DFT results

Crystal, Space group, Case, Theory, Remark, Result
amorphous SiO2 with 4.1 OH per nm², -, "band of the symmetric C-H stretch of CH3 bonded to N (2 modes per cell) at the reacting site after the step O-H* + SiMe2(NMe2)2 → O-SiMe(NMe2)2* + CH4, 1.5 nm² cell", rev-vdW-DF2, "such values missed their lab check in r2SCAN+rVV10; one small patch, and a learned potential made the glass; the product may have lower forms", intensity-weighted mean harmonic frequency 2898 1/cm
reaction Rh(acac)(CO)2* → Rh(CH3C(O)CHC(CH2)O)(CO)2* + H* on Rh(111), -, acac: acetylacetonate, optB88-vdW//rev-vdW-DF2, the same calculation in rev-vdW-DF2 missed its lab check, activation energy from the adsorbed reactant 0.43 eV; transition-state energy referenced to the vapour-phase reactant -2.84 eV
transition state 2 for aqueous-phase rupture of the Si–N bond by H₂O in a Si(NH2)3-N(CH3)2 cluster representing SiCN, -, "3 further explicit waters, in pure water, associative path; at this point: Si-N breaks", B3LYP-D4/C-PCM, -, Si–N(leaving group) distance 2.712 angstrom; magnitude of the imaginary frequency ν‡ 50 1/cm
"vacancy-compensated Ca-doped Pca2₁ ZrO2, Ca on 3.12% of cation sites and vacancies on 1.56% of O sites", -, "(111)-oriented film at +2% epitaxial strain, biaxial, one Zr31CaO63 special quasirandom structure, uniform switching through the Pbcm phase, oxygen ions passing through the cation planes", DFT (PBEsol), not checked against measurements, "polarization reversal barrier 141.9 meV per formula unit; energy of the polarization-reversed state with respect to the starting state, for a fixed dopant arrangement -1.3 meV per formula unit; c-axis spontaneous polarization, half the polarization change on switching 69.2 μC/cm²"
clean alpha-Al2O3 (0001), -, "ordered monolayer of the thiol C11H24OS (R-SH → RS* + H*, R = 11-hydroxyundecyl, H* on a surface anion), 2.56 molecules/nm², 1 per cell", rev-vdW-DF2, this kind of calculation missed its lab check; such changes were mostly too negative, Φ_coated − Φ_uncoated (step in E_vac at zero band bending) 0.48 eV
conversion of adsorbed MoO2Br2 and adsorbed SiH3 into adsorbed MoO2Br and adsorbed SiH3Br on Si-terminated tetragonal MoSi2(112), -, -, optB88-vdW//rev-vdW-DF2, this method puts whole depositions too far uphill; the surface itself rearranges, ΔEr (each adsorbed species calculated separately) 0.21 eV
periclase (MgO), -, "magnesium–oxygen divacancy (V_Mg–V_O), most stable configuration of each charge state", DD-r²SCAN, not checked against measurements, "trace of the relaxation volume tensor for q = -2, EF at the VBM 6.2 Å3; relaxation volume ΔV_rel of the -2 charge state, Fermi energy at the conduction band edge -14.5 Å3; biaxial strain coefficient of the defect formation energy ((001) plane, tensile positive), lowest value over all orientations, charge state -2, Fermi energy at the valence-band edge -115 meV/%; largest (most positive) strain derivative of the formation energy among defect orientations, (001) biaxial tension, charge state -2, Fermi level at the valence band maximum -89 meV/%; strain derivative of the defect formation energy for uniaxial stress along [110] (tensile strain positive), charge state -2, EF at the VBM, minimum over defect orientations -54 meV/%; max. dE_f/dε over orientations (uniaxial stress ∥ [110], tensile ε > 0, q = -2, EF = E_VBM) -42 meV/%"
"monoclinic ZrO2(-111), hydroxylated (4.5 bridging OH per nm²)", -, "reaction OH* + aniline → NHPh* + H2O, lateral cell area 1.33 nm², under 10 Pa of gas", transition-state theory on optB88-vdW//r²SCAN+rVV10, r2SCAN+rVV10 missed its lab check on sticking probabilities; includes a rearrangement of the surface, "lg(r_net / s⁻¹) per site, competing pathways excluded, T = 150 °C -1.6; lg(r_net / s⁻¹) per site, competing pathways excluded, T = 250 °C 1.8; lg(r_net / s⁻¹) per site, competing pathways excluded, T = 350 °C 3.1; lg(r_net / s⁻¹) per site, competing pathways excluded, T = 450 °C 3.1"
gaseous BF3(NCMe)⁺, -, "doublet, in loosely held pieces, cation of: (acetonitrile)trifluoroboron", ωB97X-D3(BJ), -, Hirshfeld partial charge on boron 0.47 e; Hirshfeld q_min(F) -0.11 e; highest net charge on an individual fluorine atom from Hirshfeld population analysis -0.10 e; net Hirshfeld spin population at the B site 0.00; lowest spin population on an individual fluorine atom from Hirshfeld analysis 0.00; highest fluorine atomic spin population (Hirshfeld) 0.08
amorphous HfO2 with 6.7 OH per nm², -, "HfI4 adsorbed on a full inhibitor layer of (dimethylamino)trimethylsilane (bound by SiMe3(NMe2) + H* → SiC3H9* + C2H7N; 2.5 per nm²), 1.19 nm² cell", r²SCAN+rVV10, not checked against measurements; one patch of a glass that a learned potential made, "molecular E_ads, negative for exothermic adsorption -0.94 eV"
the reaction Al(N(CH3)2)2* + TiBr4* → Al(N(CH3)2)2Br* + TiBr3* on Al-terminated γ-TiAl(110), -, -, harmonic transition-state theory on rev-vdW-DF2, "this method missed its lab check on barriers; the program warned about an electronic state; close to its periodic image, so may depend on the cell's size; a lower minimum lies just before the saddle", log10 of the forward reaction rate per site in s⁻¹ at unit coverages and 200 °C 9.8; log10 of the forward reaction rate per site in s⁻¹ at unit coverages and 300 °C 10.3; log10 of the forward reaction rate per site in s⁻¹ at unit coverages and 400 °C 10.6
gaseous Fe(CO)2(OH2), -, name: aquadicarbonyliron, ωB97M-V//ωB97X-D3(BJ), not checked against measurements; spin-contaminated; a ground state's spin is unsure, adiabatic EA (anion relaxes to weakly associated fragments) 0.66 eV
3C-SiC, F-43m, "C-site I (I_C), +3 charge state, 1 × 10²⁰ defects per cm³, excluding phonon scattering by free carriers", HSE06 (partly with r²SCAN force constants) + T-matrix and Boltzmann transport, "the same calculation in r2SCAN missed its lab check on dopants that give free carriers; the defect's scattering is probably a little low; from a small supercell, whose images affect the defect strongly", mean phonon-defect scattering rate τ⁻¹ at 2 THz from the force-constant perturbation VK alone 0.12 ns⁻¹; mean phonon-defect scattering rate τ⁻¹ at 3 THz from the force-constant perturbation VK alone 0.67 ns⁻¹; mean phonon-defect scattering rate τ⁻¹ at 4 THz from the force-constant perturbation VK alone 2.6 ns⁻¹; mean phonon-defect scattering rate τ⁻¹ at 6 THz from the force-constant perturbation VK alone 34 ns⁻¹; mean phonon-defect scattering rate τ⁻¹ at 8 THz from the force-constant perturbation VK alone 200 ns⁻¹; mean phonon-defect scattering rate τ⁻¹ at 12 THz from the force-constant perturbation VK alone 110 ns⁻¹
sinoite (Si2ON2), -, B in an interstitial position (B_i), DD-RSH-CAM, a lower state may be missing; the carriers may be the host's own; a charge may not be stable; this method missed its lab check, lower end of the stable charge-state range -3 e
solid Ga3(C6H14Sb)3(Me)6 (C6H14Sb has SMILES C[CH](C)[Sb-][CH](C)C), -, 4 formula units per primitive cell of the P21/c molecular crystal, rev-vdW-DF2, -, ρ 1.711 g/cm³; unique-axis lattice constant 10.427 angstrom
cubic Y2O3, Ia-3, "Zn on Y's site, on the 24d site with 6 O neighbours at a mean 2.28 Å", hybrid DFT (HSE06), a charge may not be stable; a further charge may be stable; not checked against measurements, maximum stable charge state 2 e
"InGaZnO4 (amorphous, low density, 4.75 g/cm³)", -, "O atom (bonded to 2 In and 1 Ga at 1.81 to 2.15 Å), defect-free quenched configuration #7", r²SCAN with semicore states, such values missed their lab check; a learned potential made the glass, oxygen-17 quadrupolar coupling C_Q -4.09 MHz
[Ru(C6H5N3)(OH)(H2O)4]²⁺ dissolved in water, -, "octahedral, doublet, ligand bound by 1 ring N, protonated at ring N; ligand, in any protonation state: benzotriazole", ωB97M-V/SMD//B3LYP-D4 with 12 explicit outer waters, -, intrinsic atomic orbital charge summed over the explicit outer waters 0.62 e
elementary step Ir(CH2CHCH2)2* + O* → Ir(CH2CHCH2)* + CH2CH(CH2)O* on Ir(211), -, -, harmonic transition-state theory on RPBE//rev-vdW-DF2, "only an estimate, as no saddle converged", "log10 of the forward reaction rate per site in s⁻¹ at unit coverages and 200 °C -12.5; log10 of the forward reaction rate per site in s⁻¹ at unit coverages and 300 °C -7.8; log10 of the forward reaction rate per site in s⁻¹ at unit coverages and 400 °C -4.6; 300 °C reverse rate constant per site at unit coverages, log10(k/s⁻¹) -1.4"
"amorphous multicomponent oxide with In, Ga and Zn cations in a mole ratio of 1:1:2", -, "O atom (bonded to 2 Ga and 1 Zn; 3.23 Å from the defect) at interstitial H (charge +1; as a hydroxyl; nearest metals Ga at 2.5 Å, Zn at 2.6 Å, Zn at 2.6 Å, Ga at 2.7 Å and In at 2.7 Å)", DFT (r2SCAN), "not checked against measurements; a learned potential made the glass; without the cell's charged background, about 0.2 eV higher per unit of positive charge; with the core hole its sign may differ", "O 1s binding energy shift without final-state effects, relative to the O average in the defect-free film 0.07 eV; initial-state O 1s core-level shift (CLS) from the same atom's binding energy in the pristine structure -0.06 eV"
Cr-doped zinc-blende AlN (25% of cations replaced), -, "zero stress, one Al36Cr12N48 special quasirandom structure (SQS)", r²SCAN+rVV10, an electronic state is unsure, effective coordination of Al atoms 4.0; mean bond distance of Al to its bonded neighbours 1.890 angstrom; effective coordination of Cr atoms 4.0; mean bond distance of Cr to its bonded neighbours 1.946 angstrom; effective coordination of N atoms 4.0; mean bond distance of N to its bonded neighbours 1.902 angstrom
bare (0001) face of ruthenium, -, "(cyclopentadienyl)tris(dimethylamido)hafnium adsorbed on a full inhibitor layer of methanesulfonic acid (bound by MeSO3H → CH3SO3* + ½ H2; 5.7 per nm²), less one molecule per cell,, 1.57 nm² periodic slab model", r²SCAN+rVV10, not checked against measurements, "molecular E_ads, negative for exothermic adsorption -0.72 eV"
"aqueous conversion of [Zn(HO2)3(H2O)2]⁻ (trigonal bipyramidal, singlet, ligand bound by 3 O, protonated at O ×3) to [Zn(HO2)(H2O2)2(OH)2]⁻ (trigonal bipyramidal, singlet, ligand bound by 1 O and 2 OH, protonated at O ×3 and coordinated O ×2)", -, "balanced by liquid water; ligand, in any protonation state: peroxide", r²SCAN-D4/SMD//B3LYP-D4 with no outer waters, not checked against measurements, standard free energy change ΔG° at 25 °C -8.0 kJ/mol
L12 Al3Sc, -, Sc-site Cu (Cu_Sc), DFT (PBEsol), not checked against measurements, lowest principal elastic dipole moment (positive sign: defect expands the lattice) -2.3 eV; intermediate eigenvalue of the elastic dipole tensor (positive for lattice expansion) -2.3 eV; largest principal value of the elastic dipole tensor (positive for lattice expansion) -1.1 eV
dissociation step Mo(NH)(PF3)3(ad) → Mo(PF3)3(ad) + NH(ad) on β-Mo2N(001) with mixed Mo/N termination, -, -, r²SCAN+rVV10//rev-vdW-DF2, the same calculation in rev-vdW-DF2 missed its lab check, activation energy from the adsorbed reactant 0.62 eV
body-centered cubic Mo(100) with one adsorbed Ti atom in each surface cell, -, lateral cell area of 159 Å², DFT (r2SCAN), the bare face reconstructs in this cell, average interfacial Mo-Ti bond length (added atoms to substrate) 2.67 angstrom
pair of neutral Be and Sr atoms in vacuum, -, "lowest electronic state obtained, classical binary collision, repulsive part of the potential only, energy in the centre-of-mass frame", scalar-relativistic ωB97M-V, not checked against measurements, cross section for momentum transfer at an energy of 100 eV 2.43 Å²; cross section for momentum transfer at an energy of 300 eV 1.22 Å²; cross section for momentum transfer at an energy of 1000 eV 0.517 Å²; cross section for momentum transfer at an energy of 3000 eV 0.199 Å²
amorphous HfO2 on amorphous InGaZnO4, -, O atom (bonded to 3 Hf at 2.10 to 2.14 Å; 5.7 Å into the amorphous HfO2 from the interface) in a stack, HSE06 ΔSCF, atoms' shifts narrowly missed their lab check; one small model of the interface; the band offset between the layers probably has the wrong sign, O 1s binding energy shift relative to the average inside the amorphous InGaZnO4 -0.77 eV
[YF3(H2O)4] = [YF3(OH)(H2O)2]⁻ + H2O + H⁺ in water, -, -, ωB97M-V/C-PCM//B3LYP-D4 with no outer waters and a literature proton hydration energy, the same calculation in ωB97M-V/SMD missed its lab check, acid dissociation constant (pKa) at 25 °C 9.7
rhombohedral InGaZnO4 (R3m) with Tl substituting for 25% of the Ga (3.1×10²¹ dopants per cm³), -, "ordered uncharged dopants in a crystal with separate gallium and zinc layers, r2SCAN-optimized lattice of the undoped material, spin-orbit effects ignored", TASK on r²SCAN geometries, not checked against measurements, "CB group velocity divided by that of the pristine host, corrected for supercell folding and taken at the level one electron per impurity atom would reach 0.83; retained spectral weight (unfolded conduction band, at the level for 1 electron/dopant) 56 %; relative Tl weight in conduction-band states at the one-electron-per-dopant filling level 34 %; fraction of the conduction band on the replaced host atom prior to doping, at the filling level for one electron per dopant 4.8 %"
tetragonal (P42/nmc) Hf0.5Zr0.5O2:Al with Al at a cation-site fraction of 6.25% and compensating V_O at an O-site fraction of 1.56%, -, "+1% biaxial strain relative to the polar phase's (111) plane, lowest-energy orientation for this phase, one Hf15Zr15Al2O63 SQS cell", DFT (r2SCAN), "the same calculation in r2SCAN+rVV10 missed its lab check; the tetragonal cell is distorted, and is tetragonal only on average", energy relative to the polar orthorhombic Pca2_1 film 15.4 meV per formula unit
amorphous In-Ga-Zn oxide (In:Ga:Zn = 4:1:1), -, "O atom (bonded to 2 In, 1 Ga and 1 Zn; 2.78 Å from the defect) at an O vacancy holding two H (charge 0; as two H on metals; the missing O was bonded to 3 In and 1 Ga; nearest metals In at 2.2 Å, In at 2.2 Å, In at 2.2 Å, Ga at 2.3 Å and In at 3.1 Å)", LAK on r²SCAN geometries, such values missed their lab check; a learned potential made the glass, oxygen-17 quadrupolar coupling C_Q -2.85 MHz